First-principles data

Task: estimate the SOGGA11 result for Ca4Rh2NiPdZn2 (Cm).
Answer: density of states within about 0.4 eV of the Fermi level 0.570 states/eV per atom and energy of mixing from Ca2RhPdZn and Ca2RhNiZn in the Imm2 structure 0.514 meV/atom

Q: What does PBEsol give for BaRh2GaAs (No. 107)?
A: The density of states within about 0.4 eV of the Fermi level is 0.361 states/eV per atom.